Calculated properties

β-silicon nitride, indium at the silicon position (In_Si), charge -1 by HSE06 (partly with r2SCAN force constants) + T-matrix (remark: not checked against measurements; the defect's scattering is probably a little low; a charged defect's resonance can depend on the cell's size; this method makes the pure crystal's conductivity far too high) → lowest resonance frequency of phonon scattering from scattering phase shifts, sharp and broad resonances alike 3.5 THz
rutile stannic oxide, aluminum at the tin position (Al_Sn), charge -1 by HSE06 (partly with r2SCAN force constants) + T-matrix (remark: not checked against measurements; the defect's scattering is probably a little low; a charged defect's resonance can depend on the cell's size) → lowest resonance frequency of phonon scattering from scattering phase shifts, sharp and broad resonances alike 4.6 THz
wurtzite GaN (space group P63mc), H on N's site, neutral, H relaxed off the site, like an interstitial beside a vacancy by PBEsol (partly with r2SCAN force constants) + T-matrix (remark: not checked against measurements; from a small supercell, whose images affect the defect strongly) → lowest resonance frequency of phonon scattering from scattering phase shifts, sharp and broad resonances alike 2.7 THz
cubic boron arsenide (space group F-43m, No. 216), carbon interstitial defect (C_i), charge +1, 1 unpaired electron by PBEsol (partly with r2SCAN force constants) + T-matrix (remark: not checked against measurements; leaves out scattering by the defect's spin or reorientation; from a small supercell, whose images affect the defect strongly) → lowest resonance frequency of phonon scattering from scattering phase shifts, sharp and broad resonances alike 3.5 THz
zinc blende indium(III) phosphide (space group F-43m, No. 216), arsenic at the indium position (As_In), charge +2 by HSE06 (partly with r2SCAN force constants) + T-matrix (remark: not checked against measurements; the defect's scattering is probably a little low; a charged defect's resonance can depend on the cell's size) → lowest resonance frequency of phonon scattering from scattering phase shifts, sharp and broad resonances alike 3.0 THz
3C-SiC (space group F-43m), Sr on Si's site, charge +2, 2 unpaired electrons by r2SCAN + T-matrix (remark: not checked against measurements; the defect's scattering is probably a little low; a charged defect's resonance can depend on the cell's size; leaves out scattering by the defect's spin or reorientation) → lowest resonance frequency of phonon scattering from scattering phase shifts, sharp and broad resonances alike 3.3 THz
wurtzite zinc(II) oxide (space group P6_3mc, No. 186), copper interstitial defect (Cu_i), charge +1 by PBEsol (partly with r2SCAN force constants) + T-matrix (remark: not checked against measurements; the defect's scattering is probably a little low; a charged defect's resonance can depend on the cell's size) → lowest resonance frequency of phonon scattering from scattering phase shifts, sharp and broad resonances alike 1.6 THz
bixbyite indium sesquioxide (space group Ia-3, No. 206), O vacancy, neutral by r2SCAN + T-matrix (remark: not checked against measurements; a lower structure may have been missed; this charge state may not be the stable one) → lowest resonance frequency of phonon scattering from scattering phase shifts, sharp and broad resonances alike 2.0 THz
β-gallia (space group C2/m, No. 12), sulfur at the oxygen position (S_O), threefold (two octahedral Ga neighbors) O site, charge +2, S relaxed off the site by PBEsol (partly with r2SCAN force constants) + T-matrix (remark: not checked against measurements; the defect's scattering is probably a little low; a charged defect's resonance can depend on the cell's size) → lowest resonance frequency of phonon scattering from scattering phase shifts, sharp and broad resonances alike 2.6 THz
zinc blende gallium(III) arsenide (space group F-43m, No. 216), hydrogen interstitial defect (H_i), charge +1 by PBEsol (partly with r2SCAN force constants) + T-matrix (remark: not checked against measurements; the defect's scattering is probably a little low; a charged defect's resonance can depend on the cell's size; from a small supercell, whose images affect the defect strongly; rough, as an atom is too loosely held to be harmonic) → lowest resonance frequency of phonon scattering from scattering phase shifts, sharp and broad resonances alike 1.5 THz
w-aluminum nitride, zinc interstitial defect (Zn_i), charge +2 by r2SCAN + T-matrix (remark: not checked against measurements; the defect's scattering is probably a little low; a charged defect's resonance can depend on the cell's size) → lowest resonance frequency of phonon scattering from scattering phase shifts, sharp and broad resonances alike 3.0 THz
rock salt magnesia, nickel at the magnesium position (Ni_Mg), neutral, 2 unpaired electrons by HSE06 (partly with r2SCAN force constants) + T-matrix (remark: not checked against measurements; leaves out scattering by the defect's spin or reorientation) → lowest resonance frequency of phonon scattering from scattering phase shifts, sharp and broad resonances alike 6.7 THz
m-hafnium dioxide, carbon at the hafnium position (C_Hf), neutral, C relaxed off the site, like an interstitial beside a vacancy by r2SCAN + T-matrix (remark: not checked against measurements; the host's anharmonic force constants fit less well than usual) → lowest resonance frequency of phonon scattering from scattering phase shifts, sharp and broad resonances alike 4.5 THz
ZnTe (space group F-43m), N on Te's site, charge -1 by HSE06 (partly with r2SCAN force constants) + T-matrix (remark: not checked against measurements; the defect's scattering is probably a little low; a charged defect's resonance can depend on the cell's size) → lowest resonance frequency of phonon scattering from scattering phase shifts, sharp and broad resonances alike 2.4 THz
cubic C (carbon) (space group Fd-3m, No. 227), substitutional barium atom (Ba_C), charge -2 by r2SCAN + T-matrix (remark: not checked against measurements) → lowest resonance frequency of phonon scattering from scattering phase shifts, sharp and broad resonances alike 4.7 THz
zinc blende ZnSe (space group F-43m, No. 216), phosphorus at the zinc position (P_Zn), charge +1 by r2SCAN + T-matrix (remark: not checked against measurements; the defect's scattering is probably a little low; a charged defect's resonance can depend on the cell's size) → lowest resonance frequency of phonon scattering from scattering phase shifts, sharp and broad resonances alike 1.1 THz
alpha-aluminium oxide (space group R-3c, No. 167), gallium at the aluminum position (Ga_Al), neutral by r2SCAN + T-matrix (remark: not checked against measurements) → lowest resonance frequency of phonon scattering from scattering phase shifts, sharp and broad resonances alike 6.0 THz
diamond-cubic germanium, substitutional hafnium atom (Hf_Ge), neutral, Hf relaxed off the site, like an interstitial beside a vacancy by PBEsol (partly with r2SCAN force constants) + T-matrix (remark: not checked against measurements; rough, as its electronic state depends on the k-points; the host's gap nearly or wholly closes in this functional; rough, as an atom is too loosely held to be harmonic; sensitive to a small gap between the defect's levels) → lowest resonance frequency of phonon scattering from scattering phase shifts, sharp and broad resonances alike 0.63 THz
c-silicon, substitutional hydrogen atom (H_Si), charge +1, H relaxed off the site, like an interstitial beside a vacancy by r2SCAN + T-matrix (remark: not checked against measurements; rough, as an atom is too loosely held to be harmonic) → lowest resonance frequency of phonon scattering from scattering phase shifts, sharp and broad resonances alike 2.0 THz
zinc-blende GeSi (space group F-43m), interstitial Cr, ordered model, charge +1, 5 unpaired electrons by r2SCAN + T-matrix (remark: not checked against measurements; leaves out scattering by the defect's spin or reorientation; the real, disordered material conducts heat much less well) → lowest resonance frequency of phonon scattering from scattering phase shifts, sharp and broad resonances alike 4.7 THz
w-indium(III) nitride, lanthanum at the indium position (La_In), neutral by PBEsol (partly with r2SCAN force constants) + T-matrix (remark: not checked against measurements; the host's gap nearly or wholly closes in this functional) → lowest resonance frequency of phonon scattering from scattering phase shifts, sharp and broad resonances alike 2.1 THz
wurtzite beryllia (space group P6_3mc, No. 186), fluorine at the oxygen position (F_O), charge +1 by HSE06 (partly with r2SCAN force constants) + T-matrix (remark: not checked against measurements; the defect's scattering is probably a little low; a charged defect's resonance can depend on the cell's size) → lowest resonance frequency of phonon scattering from scattering phase shifts, sharp and broad resonances alike 6.8 THz
zinc-blende BP (space group F-43m), interstitial Ta, charge +1 by HSE06 (partly with r2SCAN force constants) + T-matrix (remark: not checked against measurements; from a small supercell, whose images affect the defect strongly) → lowest resonance frequency of phonon scattering from scattering phase shifts, sharp and broad resonances alike 3.3 THz
tetragonal germanium oxide, magnesium interstitial defect (Mg_i), charge +2 by PBEsol (partly with r2SCAN force constants) + T-matrix (remark: not checked against measurements; the defect's scattering is probably a little low; a charged defect's resonance can depend on the cell's size) → lowest resonance frequency of phonon scattering from scattering phase shifts, sharp and broad resonances alike 3.7 THz
zinc blende aluminum arsenide (space group F-43m, No. 216), copper interstitial defect (Cu_i), charge +1 by PBEsol (partly with r2SCAN force constants) + T-matrix (remark: not checked against measurements; the defect's scattering is probably a little low; a charged defect's resonance can depend on the cell's size) → lowest resonance frequency of phonon scattering from scattering phase shifts, sharp and broad resonances alike 1.7 THz
ZnInGaO4 (space group R3m), vacancy on O's site, ordered model, (3 Ga + 1 Zn)-coordinated O site, neutral by PBEsol (partly with r2SCAN force constants) + T-matrix (remark: not checked against measurements; the real, disordered material conducts heat much less well; a lower structure may have been missed; this charge state may not be the stable one) → lowest resonance frequency of phonon scattering from scattering phase shifts, sharp and broad resonances alike 3.5 THz
zinc-blende GaSb (space group F-43m), B on Sb's site, charge -2 by PBEsol (partly with r2SCAN force constants) + T-matrix (remark: not checked against measurements; the defect's scattering is probably a little low; a charged defect's resonance can depend on the cell's size; the host's gap nearly or wholly closes in this functional) → lowest resonance frequency of phonon scattering from scattering phase shifts, sharp and broad resonances alike 2.5 THz
BN (space group F-43m), Hf on B's site, charge +1 by r2SCAN + T-matrix (remark: not checked against measurements; the defect's scattering is probably a little low; a charged defect's resonance can depend on the cell's size) → lowest resonance frequency of phonon scattering from scattering phase shifts, sharp and broad resonances alike 3.6 THz